Calculated properties

[DFT (r2SCAN)] F₆InLiRb₂ [Fm-3m], neutral In vacancy, 40-atom cell: mean outward shift of the defect site's first shell of neighbours = 0.211 Å, largest shift of a host atom = 0.211 Å
[DFT (r2SCAN)] AlGaIn₂Sb₄ [P-4m2], neutral Al vacancy, 32-atom cell: mean outward shift of the defect site's first shell of neighbours = -0.234 Å, largest shift of a host atom = 0.249 Å